First-principles data

rutile GeO₂ (P42/mnm) doped with Cl on 3.12% of the O sites (2.2×10²¹ cm⁻³), periodically doped with neutral impurities, r2SCAN cell parameters from before doping, excluding SOC by HSE06 on r2SCAN geometries (remark: this method missed its lab check) => optical effective mass along c (undoped host with as many electrons in rigid bands) 0.464 m_e, optical effective mass perpendicular to c (undoped host with as many electrons in rigid bands) 0.572 m_e
Zn₂SnO₄ (P₄₁₂₂) with W at 6.25% of the Sn positions and a dopant density of 7.7×10^20 cm^-3, periodically doped with neutral impurities, r2SCAN cell parameters from before doping, excluding SOC by r²SCAN (remark: the same calculation in HSE06 missed its lab check; dopant states pin the Fermi level, so the carrier count is an estimate) => optical effective mass along c (undoped host with as many electrons in rigid bands) 0.394 m_e, optical effective mass perpendicular to c (undoped host with as many electrons in rigid bands) 0.388 m_e
HfS₂(P-3m1):Cl_S 5.56%, 1.7×10²¹ cm⁻³, layered bulk crystal, periodic neutral dopants, pristine r2SCAN+rVV10 cell, no SOC by r2SCAN on r2SCAN+rVV10 geometries (remark: the same calculation in HSE06 missed its lab check) => optical effective mass along c (undoped host with as many electrons in rigid bands) 7.52 m_e, optical effective mass perpendicular to c (undoped host with as many electrons in rigid bands) 0.497 m_e
InAlP₂ (P-4m2) at a substitutional Cd doping level of 1.4×10²¹/cm³ (12.5% of Al positions), long-range-ordered alloy, regularly spaced neutral dopants, constrained to the pristine r2SCAN cell, no SO coupling by r²SCAN (remark: the same calculation in HSE06 missed its lab check) => optical effective mass along c (undoped host with as many holes in rigid bands) 0.723 m_e, optical effective mass perpendicular to c (undoped host with as many holes in rigid bands) 0.680 m_e